Computed values

LuTlCs2F6 in Fm-3m by r2SCAN shifted to the HSE06 gap + spin-orbit coupling → RI (long-wavelength limit) 1.59, electronic part of the relative permittivity (εel) 2.54, refractive index at 589 nm 1.61, Abbe's number 44, direct absorption onset at α = 1 μm⁻¹ 5.74 eV, calculated absorption threshold measured from the band-gap energy 0.10 eV
calcium carbonate in P321 by r2SCAN shifted to the HSE06 gap → RI (long-wavelength limit) 1.61, electronic part of the relative permittivity (εel) 2.60, refractive index at 589 nm 1.62, long-wavelength Δn 0.155, birefringence (λ = 589 nm) 0.163, Abbe's number 67; vs observed: CaCO3 (calcite): refractive index = 1.658 (at 589 nm, one index of a birefringent crystal); CaCO3 (calcite, R-3c): electronic permittivity = 2.683 (in the basal plane, extrapolated from visible refractive index, refractive index dispersion), size of the birefringence = 0.172 (optically negative)
BaNb4O11 in P6322 by r2SCAN shifted to the HSE06 gap → RI (long-wavelength limit) 2.27, electronic part of the relative permittivity (εel) 5.16, refractive index at 589 nm 2.36, long-wavelength Δn 0.085, birefringence (λ = 589 nm) 0.094, Abbe's number 19
Ga2SbP in I-42d by r2SCAN shifted to the HSE06 gap → RI (long-wavelength limit) 3.36, electronic part of the relative permittivity (εel) 11.3, refractive index at 589 nm 4.02, long-wavelength Δn 0.012, birefringence (λ = 589 nm) 0.003, direct absorption onset at α = 1 μm⁻¹ 1.75 eV
NpLa3Rb3O8 in R-3m by r2SCAN shifted to the HSE06 gap → RI (long-wavelength limit) 1.80, electronic part of the relative permittivity (εel) 3.23, refractive index at 589 nm 1.83, long-wavelength Δn 0.110, birefringence (λ = 589 nm) 0.119, Abbe's number 34
C6H13NO2 in P1 by r2SCAN+rVV10 shifted to the HSE06 gap → RI (long-wavelength limit) 1.58, electronic part of the relative permittivity (εel) 2.49, refractive index at 589 nm 1.59, long-wavelength Δn 0.085, birefringence (λ = 589 nm) 0.090, Abbe's number 69
magnesium orthoarsenate in P21/c by r2SCAN shifted to the HSE06 gap → RI (long-wavelength limit) 1.61, electronic part of the relative permittivity (εel) 2.61, refractive index at 589 nm 1.63, long-wavelength Δn 0.027, birefringence (λ = 589 nm) 0.029, Abbe's number 59
InCr3Se3 in P63/m by r2SCAN shifted to the HSE06 gap → RI (long-wavelength limit) 3.28, electronic part of the relative permittivity (εel) 10.8, refractive index at 589 nm 3.68, long-wavelength Δn 0.265, birefringence (λ = 589 nm) 0.464, direct absorption onset at α = 1 μm⁻¹ 1.39 eV
NaZnSiO3(OH) in P212121 by r2SCAN shifted to the HSE06 gap → RI (long-wavelength limit) 1.58, electronic part of the relative permittivity (εel) 2.51, refractive index at 589 nm 1.60, long-wavelength Δn 0.015, birefringence (λ = 589 nm) 0.016, Abbe's number 61
TiMnNaS3 in P-1 by r2SCAN shifted to the HSE06 gap → RI (long-wavelength limit) 2.65, electronic part of the relative permittivity (εel) 7.04, refractive index at 589 nm 3.14, long-wavelength Δn 0.542, birefringence (λ = 589 nm) 1.527, direct absorption onset at α = 1 μm⁻¹ 1.78 eV
Ta2ScCs3O8 in P-3m1 by r2SCAN shifted to the HSE06 gap → RI (long-wavelength limit) 1.80, electronic part of the relative permittivity (εel) 3.24, refractive index at 589 nm 1.83, long-wavelength Δn 0.008, birefringence (λ = 589 nm) 0.008, Abbe's number 45
C14H16O2Pd in C2221 by r2SCAN+rVV10 shifted to the HSE06 gap → RI (long-wavelength limit) 1.94, electronic part of the relative permittivity (εel) 3.78, refractive index at 589 nm 2.08, long-wavelength Δn 0.322, birefringence (λ = 589 nm) 0.557, direct absorption onset at α = 1 μm⁻¹ 3.01 eV
Be2Ba3O5 in P21/c by r2SCAN shifted to the HSE06 gap → RI (long-wavelength limit) 1.81, electronic part of the relative permittivity (εel) 3.29, refractive index at 589 nm 1.84, long-wavelength Δn 0.018, birefringence (λ = 589 nm) 0.018, Abbe's number 41
Ba(C2H2O4)(C2O4)·2H2O in C2/c by r2SCAN+rVV10 shifted to the HSE06 gap → RI (long-wavelength limit) 1.62, electronic part of the relative permittivity (εel) 2.61, refractive index at 589 nm 1.63, long-wavelength Δn 0.133, birefringence (λ = 589 nm) 0.145, Abbe's number 54
NaMgGaS3O12 in R3c by r2SCAN shifted to the HSE06 gap → RI (long-wavelength limit) 1.57, electronic part of the relative permittivity (εel) 2.45, refractive index at 589 nm 1.58, long-wavelength Δn 0.011, birefringence (λ = 589 nm) 0.010, Abbe's number 79
ZrHTeI in R3m by r2SCAN+rVV10 shifted to the HSE06 gap → RI (long-wavelength limit) 3.04, electronic part of the relative permittivity (εel) 9.23, refractive index at 589 nm 3.57, long-wavelength Δn 0.200, birefringence (λ = 589 nm) 0.424, direct absorption onset at α = 1 μm⁻¹ 2.38 eV
thulium tantalate in P2/c by r2SCAN shifted to the HSE06 gap → RI (long-wavelength limit) 2.04, electronic part of the relative permittivity (εel) 4.17, refractive index at 589 nm 2.08, long-wavelength Δn 0.106, birefringence (λ = 589 nm) 0.114, Abbe's number 44
MnAcGeO5 in C2/c by r2SCAN+U shifted to the HSE06 gap → RI (long-wavelength limit) 1.95, electronic part of the relative permittivity (εel) 3.79, refractive index at 589 nm 1.99, long-wavelength Δn 0.185, birefringence (λ = 589 nm) 0.208, Abbe's number 33
Ag3RbCs2Sb2 in R-3m by r2SCAN+rVV10 shifted to the HSE06 gap → RI (long-wavelength limit) 2.71, electronic part of the relative permittivity (εel) 7.35, refractive index at 589 nm 3.46, long-wavelength Δn 0.071, birefringence (λ = 589 nm) 0.107, direct absorption onset at α = 1 μm⁻¹ 2.24 eV
RbTl(SH)2 in I4/m by r2SCAN shifted to the HSE06 gap → RI (long-wavelength limit) 2.15, electronic part of the relative permittivity (εel) 4.63, refractive index at 589 nm 2.28, long-wavelength Δn 0.043, birefringence (λ = 589 nm) 0.040, Abbe's number 11
NiBiKBr6 in P312 by r2SCAN+U+rVV10 shifted to the HSE06 gap → RI (long-wavelength limit) 2.00, electronic part of the relative permittivity (εel) 4.01, refractive index at 589 nm 2.08, long-wavelength Δn 0.079, birefringence (λ = 589 nm) 0.094, Abbe's number 17
NpGaBaO6 in P312 by r2SCAN shifted to the HSE06 gap → RI (long-wavelength limit) 2.02, electronic part of the relative permittivity (εel) 4.09, refractive index at 589 nm 2.10, long-wavelength Δn 0.104, birefringence (λ = 589 nm) 0.124, Abbe's number 16
CsTbS2 in R-3m by r2SCAN+rVV10 shifted to the HSE06 gap → RI (long-wavelength limit) 2.18, electronic part of the relative permittivity (εel) 4.73, refractive index at 589 nm 2.28, long-wavelength Δn 0.058, birefringence (λ = 589 nm) 0.073, Abbe's number 15
K3ICl2 in P-3m1 by r2SCAN shifted to the HSE06 gap + spin-orbit coupling → RI (long-wavelength limit) 1.63, electronic part of the relative permittivity (εel) 2.65, refractive index at 589 nm 1.65, long-wavelength Δn 0.007, birefringence (λ = 589 nm) 0.007, Abbe's number 35